Computed values

We ran HSE06+D3 on a sheet of In2TeSe [Cm] (1 layer) and found that its computed direct gap Eg,dir is 2.495 eV and its harmonic average of the effective mass of holes over crystal directions is 0.711 m_0.